Calculated properties

With r²SCAN+rVV10, we obtain for Cs2KCmCl6 (space group Fm-3m) a volume of 35 Å³ per atom.